{"formula": "HfO2", "sg": "Pca2_1", "case": "native O interstitial paired with a Ti substitutional on Hf, charge -1, spin 1/2, about C1 symmetry, nucleus: Ti with 7 O at 1.86 to 2.44 Å, part of the defect, 2.96 Å from the atom with the most spin", "xc": "HSE06 hybrid DFT", "remark": "transition-metal guests' couplings missed their lab check; this charge is never the stable one; the electron may be partly the host's own", "isotropic ⁴⁷Ti hyperfine coupling a [MHz]": 2.02, "axial ⁴⁷Ti hyperfine coupling b (A∥ = a + 2b) [MHz]": 0.17}
{"formula": "rutile (TiO2)", "case": "Pd substitutional on Ti, charge +1, spin 1/2, about C1 symmetry, nucleus: Ti with 6 O at 1.80 to 2.16 Å, 2.16 Å from the atom with the most spin", "xc": "HSE06 hybrid DFT", "remark": "hardly checked against measurements for such a metal; a lower, rearranged state exists", "isotropic ⁴⁷Ti hyperfine coupling a [MHz]": 2.67, "axial ⁴⁷Ti hyperfine coupling b (A∥ = a + 2b) [MHz]": -0.17}
{"formula": "beta-Ga2O3", "case": "Ti substitutional on Ga paired with a Li substitutional on Ga, charge +2, spin 3/2, on the Ga site with 4 O at a mean 1.84 Å and the Ga site with 6 O at a mean 2.00 Å, about Cs symmetry, nucleus: Ti with 6 O at 1.88 to 2.13 Å, part of the defect, 3.65 Å from the atom with the most spin", "xc": "r2SCAN on HSE06 geometries", "remark": "transition-metal guests' couplings missed their lab check; the ground state is unsure; in a test radical the isotropic part was over 25% off the all-electron value", "isotropic ⁴⁷Ti hyperfine coupling a [MHz]": 0.07, "axial ⁴⁷Ti hyperfine coupling b (A∥ = a + 2b) [MHz]": -0.04}